First-principles data

| Formula | Symmetry | Case | Method | Remark | Result |
|---|---|---|---|---|---|
| extra B atom at an interstitial site in an amorphous HfO2 stack between TiN(001) electrodes, O-enriched by 5.2 per nm² | - | 2.4 Å from the outermost atomic plane of the electrode at interface 1, 8.6×10¹³ cm⁻² | HSE06 | one site in one model; includes a wider rearrangement of the stack; not checked against measurements | formation energy at the electrode's Fermi level (against α-rhombohedral B) -1.60 eV |
| gas-phase reaction [AlCl2(OH)]2 → 2 AlCl2(OH) | - | - | a collision-limit estimate on CCSD(T)//PBE0-D3(BJ) | not checked against measurements | log10 of an upper bound on the high-pressure rate constant in s⁻¹ (200 °C) -9.0; log10 of an upper bound on the high-pressure rate constant in s⁻¹ (300 °C) -3.9; log10 of an upper bound on the high-pressure rate constant in s⁻¹ (400 °C) -0.3 |
| gaseous SnMe3(Me-amd) | - | name: (N,N'-dimethylacetamidinato)trimethyltin | binary-encounter-Bethe (BEB) theory on Hartree-Fock orbitals with an ωB97M-V threshold | not checked against measurements | peak total electron-impact ionization cross section 27.1 Å²; electron energy at the peak of the ionization cross section 73 eV |
| benzene adsorbed on dried amorphous SiO2, with strained, exposed Si and 1.4 free OH per nm² | - | coverage 0.69 per nm², intact | r²SCAN+rVV10 | this method missed its lab check; one small patch, and a learned potential made the glass; the surface is metastable, as it has a lower form | adsorption energy (negative if bound) -0.68 eV |
| reaction Ir(EtCp)(cod)* → Ir(cyclo[CCH2CH2CHCHCH2CH2CH])(EtCp)* + H* on Ir(111) precovered with 5.6 NH per nm² | - | 1.61 nm² cell, cod: 1,5-cyclooctadiene | rev-vdW-DF2 | the layer has a lower arrangement that the search missed; the layer rearranges into a higher form than its reference, and a lower one may exist; the search may have missed a lower arrangement of the layer | C-H distance in the transition state (breaking bond) 1.71 Å; magnitude of the transition state's imaginary frequency (rigid slab) 708 cm-1; net Bader charge on the adsorbate in the transition state -0.04 e; zero-point correction to the forward barrier -0.21 eV |
| gas-phase dissociative electron attachment e⁻ + AuMe(CO) → Au(CO) + CH3⁻ | - | - | CCSD(T)//ωB97X-D3(BJ) | not checked against measurements | thermochemical threshold energy at 0 K 3.43 eV |
| EtSH adsorbed on hydroxylated monoclinic HfO2(001), with 7.6 bridging OH per nm² | - | molecularly adsorbed at 0.95 per nm² | r²SCAN+rVV10 | not checked against measurements | adsorption energy (negative if bound) -0.93 eV |
| non-defect Si–Si bond near the interface of Si(001) covered by Si4O5N2 | - | 1.0 Å into the Si from interface 1, total charge 0, reaction: Si-Si + HF → Si-F + H-Si | r²SCAN+rVV10 | one path at one site in one model; not checked against measurements | energy of the initial state relative to the neutral site alone and HF in the gas -0.41 eV; energy of the transition state relative to the neutral site alone and HF in the gas 0.91 eV; energy of the final state relative to the neutral site alone and HF in the gas -0.95 eV |
| PtSi | Pnma | Cu on Si's site | PBEsol | the crystal distorts easily, so it may depend on the cell | relaxation volume (192-site supercell) -2.8 Å³; distance from the defect atom to the nearest Pt atom 2.54 Å; Bader charge of the Cu defect atom 0.21 e |
| an O vacancy in a stack of monoclinic HfO2(010) between Mo(110) electrodes with 5.6 more O per nm² | - | 1.9 Å from the electrode's outer plane at interface 1, at a site bonded to 2 Hf + 1 Mo, 9.4×10¹³ per cm² | HSE06 | one site in one model; not checked against measurements | formation energy at the electrode's Fermi level (against O2 molecules) 4.67 eV; scavenging energy to move this site's O into the electrode (negative if favourable) (between the electrode's inner atoms) 4.16 eV; energy to move this site's O to the nearer interface (negative if favourable) 0.98 eV |
| product complex of the gas-phase ligand exchange Ir(acac)(CO)2 + AlI3 → IrI(CO)2 + Al(acac)I2 | - | singlet; acac: acetylacetonate | ωB97X-D3(BJ) | - | Ir-O distance (bond that the reaction breaks) 3.57 Å; Ir-O Mayer bond order (bond that the reaction breaks) 0.00; Al-I distance (bond that the reaction breaks) 4.53 Å; Al-I Mayer bond order (bond that the reaction breaks) 0.00; Ir-I distance (bond that the reaction forms) 2.62 Å; Ir-I Mayer bond order (bond that the reaction forms) 0.75 |
| the gas-phase dissociation RhI(CO)2⁻ → Rh(CO)2⁻ + I | - | - | ωB97M-V//ωB97X-D3(BJ) | not checked against measurements | dissociation energy at 0 K 3.08 eV |
| antipolar orthorhombic (Pbca) HfO2 with B on 6.25% of the cation sites and compensating vacancies on 1.56% of the O sites | - | stress-free, one quasi-random Hf30B2O63 cell | HSE06 on r²SCAN+rVV10 geometries | not checked against measurements | highest filled level relative to the polar Pca21 phase's (aligned at the anions) 0.02 eV; lowest empty level relative to the polar Pca21 phase's (aligned at the anions) -0.09 eV |
| amorphous In-Ga-Zn oxide (In:Ga:Zn = 10:1:1) | - | O atom (of a hydroxyl; neighbours Zn at 2.16 Å (which has 4 O), In at 2.31 Å (6 O), In at 2.34 Å (6 O); H at 0.980 Å; 0.98 Å from the defect) at interstitial H (charge -1; as a hydroxyl; nearest metals Zn at 2.5 Å, In at 2.6 Å, In at 2.6 Å, In at 3.0 Å and In at 3.3 Å) | HSE06 ΔSCF on r²SCAN geometries | a learned potential made the glass; it may ionize in a larger cell; metals trap two of the electrons, and in HSE06 such forms are almost never as stable as charge +1; without the cell's charged background, about 0.2 eV higher per unit of positive charge | core-level O 1s binding-energy shift (relative to its element's mean in the defect-free film) 1.35 eV |
| W(110) (clean surface) | - | reaction MoO2(acac)2 → MoO(acac)2* + O* (MoO2(acac)2 = bis(acetylacetonato)dioxomolybdenum), cell footprint 1.48 nm² | optB88-vdW//r²SCAN+rVV10 | not checked against measurements; a structure isn't fully relaxed; other bonds change too | reaction energy (from the separated reactants to the adsorbed products, with the surface annealed) -6.03 eV |
| F substituting for one Al atom at a depth of 5.5 Å in Al-terminated γ-TiAl(110) | - | Miller indices refer to the four-atom cell, F relaxes away from the lattice site | RPBE on rescaled rev-vdW-DF2 geometries | the same calculation in rev-vdW-DF2 missed its lab check on pure metals | substitution energy (F taken from gaseous HF minus ½ H2, Al returned to solid Al) 2.03 eV |